* yttrium bromide (C2/m), at the lattice parameters of YCl3: LDA computed smallest direct gap 2.814 eV
* ordered Cd0.5Hg0.5Se0.5Te0.5 (R3m): MACE-MPA-0 (machine-learned potential) lowest optical phonon at the zone centre (negative if imaginary) 29.40 cm⁻¹
* hafnium trisulfide (P21/m), biaxial ε_∥ = +3%, (001) plane: SevenNet-l3i5+D3(BJ) (machine-learned potential) energy relative to the unstrained cell 10.65 meV/atom, mean in-plane stress, positive in tension 2.755 GPa
* LaYSc2O6 (R32): SevenNet-l3i5+D3(BJ) (machine-learned potential) volume 12.9 Å³ per atom
* WO3 (P4/nmm): GGA-PBE (remark: doubtful) shortest distance from W to another atom 1.769 Å
* Ge2OF2 (C2/m): GW (G0W0@PBE) computed band gap 4.69 eV
* GeNi3PtSi3 (Pm), [001] axis strained uniaxially by -1.5%: r²SCAN computed band gap 0.00 eV
* MgNiZn (Imma): GGA-PBEsol volume 14.0 Å³ per atom
* Al2Nb (P6/mmm), at the lattice parameters of Al2Mo: GGA-PBE density of states within about 0.2 eV of the Fermi level 0.519 states/eV per atom, mean Fermi velocity 4.928 10⁵ m/s
* quartz-type germania: GGA-PBEsol energy relative to the I-4m2 structure -17.68 meV/atom
* Li4O8SeTe (Amm2): SCAN computed band gap 2.98 eV
* ClNa2O8P (P3): SevenNet-0 (machine-learned potential) formation energy -1.05 eV per atom
* ordered Sn0.2Si0.8 (R3m), biaxial ε_∥ = +2.4%, (0001) plane: GGA-PBEsol (remark: doubtful: the gap is so narrow that the bands may be crossed or inverted) computed band gap 0.04 eV
* Sb2Se2SnTe2, two-dimensional (2D) nanosheet, uniaxial ε = +1.6% along the shortest lattice translation: HSE06@PBE computed band gap 0.53 eV
* FIPb, two-dimensional (2D) nanosheet, strained -0.75% along both in-plane axes: r²SCAN electron affinity 4.09 eV
* Bi2Fe2O13Pb4 (Imm2): PBE+U lattice constant a 7.388 Å, lattice constant b 7.744 Å, lattice constant c 10.89 Å
* Al3As2P (Imm2), at p = 1.5 GPa: GFN1-xTB (tight binding) (remark: without LO-TO splitting) highest zone-center phonon frequency 420 cm⁻¹
* Cu2GeO2 (C2/c): GGA-PBE mean electron effective mass 0.53 electron masses
* ThRh2Si2 (I4/mmm), +2.4% biaxial strain in the (100) plane, other dimensions held: GGA-PBEsol density of states within about 0.2 eV of the Fermi level 0.556 states/eV per atom, energy relative to the unstrained cell 23.37 meV/atom, mean in-plane stress, positive in tension 8.713 GPa
* HfO6V2 (P-3m1): GGA-PBEsol density of states within about 0.2 eV of the Fermi level 0.557 states/eV per atom, spin polarisation near the Fermi level 100 %, largest spin moment on one atom 1.319 μB
* ordered Cd0.2Hg0.2Zn0.6Te (Cm): GGA-PBEsol formation energy -0.34 eV per atom
* ordered BiSbSe1.5Te1.5 (Cm): PBE+D3(BJ) volume 30.3 Å³ per atom
* hawleyite (cadmium sulphide), [111] axis strained uniaxially by +1.5%: RPBE computed smallest direct gap 1.074 eV [observed: unstrained CdS (sphalerite, F-43m): band gap 2.4 eV]
* Zr3GeO8 (Cmmm): r²SCAN bulk modulus 224 GPa
* ordered Ta0.5Nb0.5N (P3m1): PET-MAD-S 1.6 (machine-learned potential) elastic constant C44 44.81 GPa, Poisson's ratio (Hill average) 0.379, longitudinal speed of sound in a polycrystal 5.780 km/s, transverse speed of sound in a polycrystal 2.551 km/s, elastic Debye temperature 365.0 K
* TaSiC2 (R3m): GGA-PBEsol density of states within about 0.2 eV of the Fermi level 0.386 states/eV per atom, mean Fermi velocity 3.735 10⁵ m/s, Drude plasma energy (mean over directions) 3.862 eV, Drude plasma energy (in the basal plane) 3.842 eV, Drude plasma energy (along c) 3.901 eV, resistivity times mean free path, ρλ (mean over directions) 14.74 10⁻¹⁶ Ω m²
* ordered In0.5Ga0.5S0.5Se0.5 (P-6m2), biaxial ε_∥ = -1.5%, (0001) plane: HSE06@PBE computed smallest direct gap 1.635 eV
* LiLaSb2 (P4/nmm): GGA-PBEsol (remark: doubtful) density of states within about 0.2 eV of the Fermi level 0.239 states/eV per atom
* MoRu3Si3Zr2 (Amm2): r²SCAN longest distance from Si to its first shell of neighbours 2.793 Å
* B2CoV (I-4m2), at p = 5 GPa: optB88-vdW density of states within about 0.2 eV of the Fermi level 0.493 states/eV per atom
* NiAs-type aluminum phosphide, biaxial ε_∥ = +0.5%, (0001) plane: LDA lowest optical phonon at the zone centre (negative if imaginary) 185.4 cm⁻¹
* 2H-tungsten ditelluride: r2SCAN+rVV10 bulk modulus 40 GPa